Simulation summary

HSE06 on r²SCAN+rVV10 geometries predicts that a free-standing (110) film of 6 cation layers cut from tetragonal (P42/nmc) HfO2 (indexed on a 3.6 × 3.6 × 5.2 Å cell, with 4 H2O taken up on each face per 26 Å² cell) (remark: the same calculation in r2SCAN+rVV10 missed its lab check; the bare film was held to its symmetry) has an energy change from the bare film (per H2O taken up, negative if favorable) of -1.082 eV. PBEsol on r²SCAN+rVV10 geometries predicts that a free-standing ZrO2 slab (parent phase: polar orthorhombic Pca21, orientation: (011), cation layers: 8) (c as the polar axis, uptake of 1 HCl per surface in a 38 Å² cell) (remark: not checked against measurements; includes the effect of the field from its faces' net charge; it may have no barrier to the lower form; rough, as the bare film leaves this phase; only metastable) has an energy change from the bare film (per HCl taken up, negative if favorable) of -1.188 eV.